{"formula": "Ta5W4Ru", "case": "slab cut parallel to the (110) plane, thickness: approx. 9 Å", "xc": "HSEsol", "work function [eV]": 4.9}
{"formula": "La6CO5", "sg": "C2/m", "case": "(010) surface, 5.5 Å film", "xc": "DFT (r2SCAN)", "work function [eV]": 2.5}
{"formula": "V4CrCo", "sg": "P4/mmm", "case": "(110) surface, 8.2 Å film", "xc": "r2SCAN+rVV10", "work function [eV]": 4.7}
{"formula": "MgSnP", "case": "(100) film, about 9 Å thick (on the ordered crystal's own axes), with Cd for the outermost Mg", "xc": "DFT (PBEsol)", "work function [eV]": 4.0}
{"formula": "SrPd4Bi2", "case": "slab cut parallel to the (001) plane, ≈11-Å-thick layer with the outermost Bi substituted by Sb, indices in the ordered crystal's lattice basis", "xc": "DFT-LDA", "work function [eV]": 4.0}
{"formula": "(001) Mn4CuS8 surface", "sg": "No. 216", "case": "4.6 Å thick film", "xc": "hybrid DFT (HSE06)", "remark": "not the ground state", "work function [eV]": 5.9}
{"formula": "Ba2In3Bi2", "case": "slab cut parallel to the (100) plane, ≈12-Å-thick layer with the outermost Bi substituted by Sb, indices in the ordered crystal's lattice basis", "xc": "DFT-LDA", "work function [eV]": 3.6}
{"formula": "(311) RuRh3 surface", "sg": "No. 221", "case": "9.1 Å thick film", "xc": "DFT (PBEsol)", "work function [eV]": 4.9}
{"formula": "MgNbCo2", "case": "slab cut parallel to the (110) plane, ≈9 Å thick, Co → Ir substitution at the outermost Co sites", "xc": "hybrid DFT (HSE06)", "work function [eV]": 4.3}
{"formula": "(101) CoAuSn4 surface", "sg": "No. 123", "case": "11.1 Å thick film", "xc": "DFT (PBEsol)", "work function [eV]": 4.3}
{"formula": "V3Ru5", "sg": "Pbam", "case": "(100) surface, 5.2 Å film", "xc": "hybrid DFT (HSE06)", "work function [eV]": 4.4}
{"formula": "(11-20) MgScCu2Ga2 surface", "sg": "No. 164", "case": "4.2 Å thick film", "xc": "r2SCAN+D3(BJ)", "work function [eV]": 4.3}